Simulation summary

half-Heusler ZrNiGe, temperature: 300 by r2SCAN => lattice contribution to the thermal conductivity at 300 K, maximized over direction (Boltzmann equation, r2SCAN functional) 20.23 W m-1 K-1, 300 K lattice thermal conductivity (LTC) in the lowest-κ direction from r2SCAN Boltzmann transport calculations 20.23 W m-1 K-1, lattice thermal conductivity anisotropy ratio κ<sub>max</sub>/κ<sub>min</sub> at 300 K (BTE, r2SCAN) 1.00, isotope-pure κ<sub>ph</sub> at T = 300 K, averaged over directions (BTE, r2SCAN) 24.02 W m-1 K-1, r2SCAN BTE mode-averaged phonon linewidth normalized by frequency at 300 K 0.4 %, r2SCAN BTE coherent share of κ<sub>lat</sub> at 300 K 0.0 %